According to PBEsol+D3(BJ), a (11-20)-oriented surface of trigonal SSe3Zn4 (P3m1, no. 156) (3.9 Å film) has an ionization energy of 6.25 eV.
According to rVV10, a two-dimensional (2D) nanosheet of rhombohedral chromium disulfide (R3m, no. 160) (3 layers) has a computed smallest direct gap of 0.793 eV.